Q: What does optB88-vdW//r2SCAN+rVV10 give for HfCl4 adsorbed on a full inhibitor layer of acetylacetone (enol) (bound by Hacac → C5H7O2* + ½ H2; 2.5 per nm²) on bare Ru(0001) (1.57 nm² cell) (remark: not checked against measurements)?
A: The molecular ΔE_ads (negative for binding) is -1.26 eV.

Q: What does r2SCAN+rVV10//rev-vdW-DF2 give for cobalt monosilicide(201) [P2_13, No. 198] (outer planes as cut: Co/Co/Si/Si at depths of 0.0/0.2/0.3/0.6 Å) (remark: not checked against measurements)?
A: The E_surf is 2.87 J m-2.